DFT results

When ordered Cd0.125Zn0.875O in Amm2 is calculated with MACE-MPA-0 (machine-learned potential), the heat of formation is -1.5 eV per atom.

When rocksalt cadmium(II) telluride in Fm-3m is calculated with MS2 (remark: doubtful: it includes the strain energy of another functional's geometry), the heat of formation is -0.3 eV per atom. In experiments on CdTe (F-43m), the formation enthalpy is -24 kcal/mol (300 K).

We ran MACE-MPA-0 (machine-learned potential) on Ca2P2Pb in P-4m2 and found that its heat of formation is -0.7 eV per atom.

When Ga3AlSb2As2 in P-4m2 is calculated with r²SCAN (remark: doubtful: it includes the strain energy of another functional's geometry), the heat of formation is -0.3 eV per atom.

When ordered In0.25Ga0.75Te in P3m1 is calculated with PBE+D3(BJ), the heat of formation is -0.3 eV per atom.

We ran LDA on AsGaPb2Y2 in Amm2 (remark: doubtful: it includes the strain energy of another functional's geometry) and found that its heat of formation is -0.6 eV per atom.

When spinel cadmium aluminum sulfide in Fd-3m is calculated with GGA-PBEsol, the heat of formation is -1.0 eV per atom.

When HfSi2Ta in Pmmm is calculated with r²SCAN (remark: doubtful: it includes the strain energy of another functional's geometry), the heat of formation is -0.3 eV per atom.

When Au2In2SbSn in P-4m2 is calculated with SCAN (remark: doubtful: it includes the strain energy of another functional's geometry), the heat of formation is -0.2 eV per atom.

When FePtB2 in Pmc21 is calculated with WC (remark: doubtful: it includes the strain energy of another functional's geometry), the heat of formation is -0.1 eV per atom.

When SnGeSeTe in Pmm2 is calculated with GGA-PBEsol, the heat of formation is -0.2 eV per atom.

We ran MACE-MPA-0 (machine-learned potential) on S3SbTl in Pnma and found that its heat of formation is -0.1 eV per atom.

When zirconium orthogermanate in Cmmm is calculated with MS2 (remark: doubtful: it includes the strain energy of another functional's geometry), the heat of formation is -2.6 eV per atom.

When In3NP2 in P3m1 is calculated with PET-MAD-S 1.6 (machine-learned potential), the heat of formation is -0.1 eV per atom.

We ran PBE+U on CdCrF7K2 in Imma and found that its heat of formation is -3.0 eV per atom.

When C4Cs4PdPt in P-3m1 is calculated with GGA-PBEsol, the heat of formation is 0.0 eV per atom.

When a sheet of Sn2Si4As3P3 is calculated with GGA-PBE, the heat of formation is 0.0 eV per atom.

We ran PET-OMat-S (machine-learned potential) on ordered ReS0.25Te1.75 in Cm (remark: doubtful: it includes the strain energy of another functional's geometry) and found that its heat of formation is 0.0 eV per atom.

When Cr3MoO8 in Pm is calculated with RPBE (remark: doubtful: it includes the strain energy of another functional's geometry), the heat of formation is -1.8 eV per atom.

We ran GGA-PBEsol on BiGa2LaO6 in I-42m and found that its heat of formation is -2.1 eV per atom.

When B2NP in P-6m2 is calculated with MS2 (remark: doubtful: it includes the strain energy of another functional's geometry), the heat of formation is 0.1 eV per atom.

When GaAl7P8 in Pm is calculated with GGA-PBEsol, the heat of formation is -0.6 eV per atom.

When ordered Ge0.5Si0.5O2 in P321 is calculated with r²SCAN (remark: doubtful: it includes the strain energy of another functional's geometry), the heat of formation is -2.4 eV per atom.

We ran PBE+U on LiO5SiV in P21/m and found that its heat of formation is -2.7 eV per atom.